Simulation summary

Q: What does r2SCAN+U+rVV10 give for Sr3LaBi4Cu2O12 (space group P1)?
A: The average Bader volume of Sr is 16.0 Å³, the average Bader volume of La is 18.2 Å³, the average Bader volume of Bi is 23.5 Å³, the average Bader volume of Cu is 8.7 Å³ and the average Bader volume of O is 13.9 Å³.

Q: What does r2SCAN+rVV10 give for ErOCl (space group #166)?
A: The average electron effective mass is 1.30 m_e.

Q: What does HSE06 hybrid DFT give for C2Br2F4 (space group P21/c)?
A: The theoretical energy band gap is 5.78 eV.

Q: What does r2SCAN meta-GGA give for CaFe2Si2 (space group I4/mmm)?
A: The formation enthalpy is -0.35 eV per atom.

Q: What does r2SCAN meta-GGA give for Zr3Rh2CuAl3 (space group #189)?
A: The product of resistivity and electron mean free path along the least favourable axis is 62.2 ×10⁻¹⁶ Ω m².

Task: estimate the r2SCAN+U result for Ba3Bi2MnO9 (space group #164).
Answer: modulus of the Mn atomic spin moment with SO coupling 3.27 Bohr magnetons

Q: What does r2SCAN meta-GGA give for W3Rh5 (space group #38)?
A: The W 5d PDOS at EF (states/eV/W atom) is 0.78 and the Rh 4d PDOS at EF (states/eV/Rh atom) is 0.69.

Task: estimate the r2SCAN meta-GGA result for Eu2MgWO6 (space group I4/m).
Answer: ab-plane hole mass 33 m_e and hole effective mass along the c axis 38 m_e

Task: estimate the r2SCAN meta-GGA result for Mg2Rh5AgB2 (space group P4/mbm).
Answer: unscreened Drude plasma frequency ħω_p 4.56 eV, minimum principal-axis bare plasma energy ħω_p,min 2.48 eV, lowest plasmon excitation energy 15.25 eV, −Re(ε)/Im(ε) at a wavelength of 633 nm 0.18, solar-weighted absorptance of an optically thick sample 39 % and VLT (10 nm film) 25 %

Q: What does r2SCAN meta-GGA give for Co2AgZn9 (space group P4/mmm)?
A: The bulk modulus is 114 GPa.

Task: estimate the r2SCAN meta-GGA result for YRh4Bi (space group #216).
Answer: N(EF) with SOC 0.56 per eV per atom

Task: estimate the r2SCAN meta-GGA result for WCr4Ru (space group #216).
Answer: average Bader volume of W 16.2 Å³, average Bader volume of Cr 10.5 Å³ and average Bader volume of Ru 16.8 Å³

Task: estimate the r2SCAN meta-GGA result for CaRu2Ga3 (space group #63).
Answer: Ca 3d PDOS at EF (states/eV/Ca atom) 0.23, Ru 4d PDOS at EF (states/eV/Ru atom) 0.80, Ga 4s PDOS at EF (states/eV/Ga atom) 0.020 and Ga 4p PDOS at EF (states/eV/Ga atom) 0.23

Task: estimate the r2SCAN+rVV10 result for C11H16N4O (space group #2).
Answer: E_hull 183 meV per atom, crystal binding energy relative to isolated atoms 4.63 eV per atom and density ρ 1.42 g/cm³

Q: What does r2SCAN meta-GGA give for Tl3Al7S12 (space group P21)?
A: The elastic stiffness C44 is 17.1 GPa, the elastic stiffness C55 is 11.7 GPa, the elastic stiffness C66 is 17.5 GPa, the elastic stiffness C15 is 0.7 GPa, the elastic stiffness C25 is -0.8 GPa and the elastic stiffness C35 is 3.1 GPa.

Q: What does r2SCAN+rVV10 give for C8H8F6N2O4S2 (space group #9)?
A: The effective hole mass parallel to b is 17 m_e and the hole effective mass mh* at 17° from [001] is 24 m_e.

Task: estimate the r2SCAN meta-GGA result for Y2MgIn (space group #123).
Answer: first-neighbor distance r(Y–In) 3.26 Å and first-neighbor distance r(Y–Mg) 3.26 Å

Q: What does r2SCAN+U give for Ac2CoPuO8 (space group #2)?
A: The effective density of states for holes at T = 300 K is 2.1e+20 cm⁻³, the energy separation to the next valence band of the same spin is 0.51 eV and the separation of the valence-band edges of the two spin channels is 0.39 eV.

Task: estimate the r2SCAN+rVV10 result for Ba3InAs3 (space group #64).
Answer: energy offset between the first and second valence bands 0.00 eV

Q: What does HSE06 hybrid DFT give for Ba3Zn2Bi2Sb2 (space group #12)?
A: The theoretical Eg (with SOC) is 0.00 eV.

In experiments on Ag8GeTe6 (F-43m), the optical gap is 0.43 eV (293 K, absorption edge) and the optical gap is 0.47 eV (295 K, absorption edge).
Q: What does HSE06 hybrid DFT give for Ag8GeTe6 (space group #1)?
A: The theoretical smallest direct gap is 0.40 eV, the theoretical Eg (with SOC) is 0.24 eV and the theoretical min. direct gap (incl. SOC) is 0.24 eV.

Task: estimate the r2SCAN+rVV10 result for beta-potassium ditelluride (space group #194).
Answer: elastic stiffness C11 26.8 GPa, elastic stiffness C12 16.8 GPa, elastic stiffness C13 7.7 GPa, elastic stiffness C33 20.8 GPa and elastic stiffness C44 9.8 GPa

Q: What does r2SCAN meta-GGA give for BiNb6Te8 (space group P-3)?
A: The first-neighbor distance r(Nb–Te) is 2.78 Å and the first-neighbor distance r(Bi–Te) is 3.45 Å.

Q: What does r2SCAN+U give for lukechangite Na3Ce2(CO3)4F?
A: The average Bader volume of Na is 8.6 Å³, the average Bader volume of Ce is 16.6 Å³, the average Bader volume of C is 3.0 Å³, the average Bader volume of O is 13.9 Å³ and the average Bader volume of F is 14.7 Å³.